## ordered CrBr₁.₅Cl₁.₅ [R32]
r²SCAN+U results
volume: 23.9 Å³ per atom

## CoZn2Si [F-43m]
DFT-r2SCAN results
density: 7.47 g/cm³
energy above competing phases: 400 meV/atom
cohesive energy: 2.92 eV/atom
states at Fermi level: 0.37 per eV per atom

## arsenic trioxide [Cc]
G0W0 with the Bethe-Salpeter equation (from r²SCAN) results
remark: estimated for the indirect exciton, with the direct one at 5.47 eV
calculated optical gap by G0W0 and the Bethe-Salpeter equation: 5.36 eV
experiment: As2O3 (phase not stated): band gap = 4.0 eV (approximate value)

## Bi₃SbTe₆ [P2₁/m]
r²SCAN+rVV10 results
density: 7.07 g/cm³
energy above competing phases: 43 meV/atom
cohesive energy: 2.74 eV/atom

## La₃NbS₅ [P4/mmm]
r²SCAN+rVV10 results
magnetic moment: 0.00 μB per atom

## BiGaO₃ [R3c]
optB86b-vdW results
density: 8.86 g/cm³
energy above competing phases: 21 meV/atom

## TbSn₃Bi₅ [P4/mmm]
r²SCAN+rVV10 results
volume: 31.1 Å³ per atom

## ZrV₂O₅ [C2/c]
r²SCAN+U results
calculated band gap: 1.37 eV

## Ba₂SmMgN₃ [C2/m]
r²SCAN+rVV10 results
volume: 21.0 Å³ per atom

## Ba₂SnF₈ [C2/m]
DFT-r2SCAN results
formation energy: -3.56 eV per atom

## AlWO₅ [P1̄]
r²SCAN+rVV10 results
density: 6.22 g/cm³
energy above competing phases: 51 meV/atom
cohesive energy: 6.26 eV/atom

## AuPS₄ [P1̄]
rev-vdW-DF2 results
magnetic moment: 0.00 μB per atom

## SrAu₄S₃ [P2₁/m]
r²SCAN+rVV10 results
volume: 23.4 Å³ per atom

## Ga₂ReN₃ [Cmc2₁]
DFT-r2SCAN results
density: 8.82 g/cm³
energy above competing phases: 389 meV/atom
cohesive energy: 4.67 eV/atom

## Ag5S3 [C2]
r²SCAN+rVV10 results
density: 6.65 g/cm³
states at Fermi level: 0.08 per eV per atom

## RhBi3 [Im-3]
r²SCAN+rVV10 results
volume: 28.1 Å³ per atom